## amorphous In-Ga-Zn-O (In:Ga:Zn = 2:1:1), In atom (with a share of the trapped electrons; neighbours O at 2.16, 2.18, 2.19, 2.23 and 2.65 Å; nearest metal In at 2.83 Å; 5.0 Å from the defect) at interstitial H (charge -1; as a hydroxyl; nearest metals Zn at 2.3 Å, In at 2.6 Å, In at 2.7 Å, In at 3.0 Å and In at 3.0 Å)
DFT (r2SCAN) results
remark: such values missed their lab check, which had only other elements; a learned potential made the glass; it may ionize in a larger cell; metals trap two of the electrons, and in HSE06 such forms are almost never as stable as charge +1; the sign means little, as η is near 1
¹¹⁵In quadrupole coupling C_Q (eQV_zz/h): 216 MHz
EFG asymmetry parameter η: 0.86

## Zn-Si co-doped wurtzite GaN with 8.33% Zn and 8.33% Si on the cation sites, zero external stress, single Ga40Zn4Si4N48 SQS cell, concerted ferroelectric switching via layered hexagonal geometry
DFT (LDA) results
remark: not checked against measurements
polarization switching barrier: 449.9 meV per formula unit
E_reversed − E_initial (dopants fixed in place): 0.6 meV per formula unit
half of the polarisation reversal 2P_s along the c-axis: 138.1 μC cm⁻²